Calculated properties

Q: What does r2SCAN+rVV10 give for a discandium carbide (0001) [P3̄m1]/NaErS₂(101̄4) [R3̄m] stack?
A: The shortest distance across the interface is 2.64 Å and the dipole potential step across the interface is 1.47 eV.

Task: estimate the r2SCAN+rVV10 result for a ZrPtGe(001) [Pnma]/indium monoselenide (0001) [R3m] stack.
Answer: shortest distance across the interface 2.50 Å and dipole potential step across the interface 0.11 eV

Task: estimate the HSE06 with spin–orbit coupling result for MgSe0.5625Te0.4375/InP0.5625Sb0.4375 on MgSe0.5625Te0.4375(110) (remark: this method failed a lab check: barrier for electrons).
Answer: conduction band offset ΔEc (positive if lower in the first layer) -1.010 eV

Task: estimate the r2SCAN+rVV10 with HSE06 band edges result for the SrNbO₃(010) [Pnma]/lead titanate (100) [P4mm] interface (remark: this method failed a lab check: a barrier's change between two metals on one substrate).
Answer: n-type barrier height 0.29 eV and p-type barrier height 2.56 eV

Task: estimate the r2SCAN+rVV10 result for a Co₂Al₉(001) [P2₁/c]/InGaSb₂(001) [P4̄m2] [zincblende (100)] stack (remark: this method failed a lab check: work of separation).
Answer: interface separation energy 1.64 J/m2

Task: estimate the DFT (r2SCAN) result for Ru on amorphous Al2O3 (remark: a learned potential made the glass).
Answer: work function of the separated electrode 4.488 eV and W_sep (unrelaxed) 1.596 J/m2

Task: estimate the r2SCAN+rVV10 result for a chromium(110)/yttrium fluoride (111) (β-YF3 structure) stack.
Answer: vertical distance across the interface 1.89 Å

Q: What does r2SCAN+rVV10 give for an aluminum nitride (101̄0) [P6₃mc]/iron(110) [Im3̄m] stack (remark: an idealized interface; this method failed its lab check)?
A: The static (relaxed-ion) inverse interfacial capacitance is -1.3 m²/F and the ΔEOT (relaxed ions) is -0.5 Å.

Q: What does r2SCAN+rVV10 with HSE06 band edges give for lead telluride (110) [Fm3̄m] grown on strontium titanate (110) [Pm3̄m]?
A: The valence band offset ΔEv (positive if lower in the substrate) is 2.66 eV.

Q: What does r2SCAN+rVV10 give for Fm-3m YN(100) on I4/mmm Ca4Bi2O(001)?
A: The interface separation energy is 0.89 J/m2, the shortest distance across the interface is 2.49 Å and the dipole potential step across the interface is -1.04 eV.

Task: estimate the DFT (r2SCAN) result for a dysprosium/zinc selenide (001) stack.
Answer: interfacial energy γ -3.36 J/m2

Task: estimate the a dielectric-dependent hybrid with spin–orbit coupling result for β-Al1.25In0.25Ga0.5O3/β-Al0.75Ga1.25O3 on β-Al1.25In0.25Ga0.5O3(−201).
Answer: conduction band offset ΔEc (positive if lower in the first layer) -0.177 eV, calculated energy gap of the first layer 6.013 eV and calculated energy gap of the second layer 5.869 eV

Task: estimate the r2SCAN+rVV10 result for a Ta₂AlC(0001) [P6₃/mmc]/barium stannate (110) [Pm3̄m] stack (remark: this method failed a lab check: work of separation).
Answer: interface separation energy 3.56 J/m2

Task: estimate the r2SCAN+rVV10 result for Im-3m Nb(110) on Pm-3m KMnF3(110) (remark: this method failed a lab check: work of separation).
Answer: interface separation energy 1.18 J/m2

Task: estimate the r2SCAN+rVV10 with HSE06 band edges result for P63/mmc Hf3Al3C5(0001) on P21/m TiS3(001) (remark: this method failed a lab check: a barrier's change between two metals on one substrate).
Answer: n-type barrier height 0.12 eV and p-type barrier height 0.96 eV

Q: What does r2SCAN+rVV10 give for Fm-3m CdO(100) on Pnma SrIn2O4(001)?
A: The interface separation energy is 1.44 J/m2, the shortest distance across the interface is 2.23 Å and the dipole potential step across the interface is -0.64 eV.

Measurements on Pd on Ga2O3 (β) find a Schottky barrier for electrons of 1.28 eV (single crystal, (010) face, 300 K, C-V).
Task: estimate the r2SCAN with HSE06 band edges result for a palladium/α-Ga₂O₃(112̄0) stack (remark: this method failed its lab check).
Answer: n-type barrier height 1.31 eV and p-type barrier height 3.32 eV

Q: What does r2SCAN with HSE06 band edges give for ZrSi on β-Ga2O3(001) (remark: this method failed its lab check)?
A: The n-type barrier height is -0.13 eV and the p-type barrier height is 4.31 eV.

Task: estimate the r2SCAN+rVV10 result for Pnma Ni2Si(100) on P3121 Te(10-10) (remark: this method failed a lab check: work of separation).
Answer: interface separation energy 2.13 J/m2

Q: What does r2SCAN+rVV10 with HSE06 band edges give for AlInAs₂(001) [P4̄m2] [zincblende (100)] grown on gallium phosphide (100) [F4̄3m]?
A: The valence band offset ΔEv (positive if lower in the substrate) is -0.09 eV and the conduction band offset ΔEc (positive if lower in the substrate) is -0.90 eV.

Q: What does r2SCAN+rVV10 with HSE06 band edges give for Pmn21 Ag3PSe4(010) on I4/mmm Nd2O2Te(101) (remark: 4f levels left out)?
A: The valence band offset ΔEv (positive if lower in the substrate) is -0.64 eV and the conduction band offset ΔEc (positive if lower in the substrate) is -1.48 eV.

Task: estimate the r2SCAN with HSE06 band edges result for a ZrNi₃/silicon(100) stack (remark: this method failed its lab check).
Answer: n-type barrier height 0.42 eV and p-type barrier height 0.70 eV

Task: estimate the r2SCAN+rVV10 with HSE06 band edges result for the tungsten disilicide (101) [I4/mmm]/boron suboxide (101̄1) [R3̄m] interface (remark: this method failed a lab check: a barrier's change between two metals on one substrate).
Answer: n-type barrier height 1.43 eV and p-type barrier height 1.37 eV

Task: estimate the r2SCAN+rVV10 with HSE06 band edges result for silica(011̄1) [P3₂21] grown on cadmium sulfide (112̄0) [P6₃mc].
Answer: valence band offset ΔEv (positive if lower in the substrate) -2.11 eV and conduction band offset ΔEc (positive if lower in the substrate) 3.56 eV

Q: What does r2SCAN+rVV10 give for I4/mmm TiAl3(001) on P63/mcm Zr5Ge3(10-10)?
A: The interface separation energy is 3.43 J/m2, the shortest distance across the interface is 2.72 Å and the contact potential difference is -0.09 eV.

Q: What does r2SCAN+rVV10 give for a tellurium trioxide (123̄2) [R3̄c]/Fe₃Al₂Si₃(001) [P1̄] stack?
A: The interface separation energy is 5.02 J/m2, the shortest distance across the interface is 1.64 Å and the dipole potential step across the interface is 1.03 eV.

Task: estimate the r2SCAN with hybrid band edges result for amorphous Hf0.9Sr0.1O1.16N0.5 on GaN (remark: a learned potential made the glass).
Answer: valence band offset ΔEv (positive if lower in the insulator) -0.218 eV

Task: estimate the hybrid DFT (HSE06) result for Bi in place of Si at the interface of WSi2(110) on Si(111) (1.95×10¹⁴ per cm²) (remark: the contact is strongly strained; a lone dopant may differ; an idealized interface; the same calculation in r2SCAN failed its lab check).
Answer: solute segregation energy ΔE_seg referenced to a bulk-like site in Si -1.04 eV, interfacial segregation energy relative to bulk WSi₂ -4.46 eV and solute partitioning energy from silicon into WSi₂ 3.42 eV

Task: estimate the r2SCAN+rVV10 result for P-6m2 WC(11-20) on P63mc ZnO(11-20).
Answer: shortest distance across the interface 1.99 Å and dipole potential step across the interface -0.51 eV

Q: What does r2SCAN+rVV10 give for a HfW₂(100) [Fd3̄m]/bismuth tetratitanate (100) [C2/c] stack (remark: this method failed a lab check: work of separation)?
A: The interface separation energy is 2.41 J/m2.

Q: What does r2SCAN+rVV10 give for an yttrium diboride (112̄0) [P6/mmm]/Cu₂SiSe₃(010) [Cc] stack (remark: this method failed a lab check: work of separation)?
A: The interface separation energy is 2.12 J/m2.

Task: estimate the r2SCAN+rVV10 with HSE06 band edges result for monolayer WSSe (S side down) on Os(0001) (remark: this method failed a lab check: a barrier's change between two contacts, against spectra).
Answer: n-type barrier height 0.568 eV and p-type barrier height 1.362 eV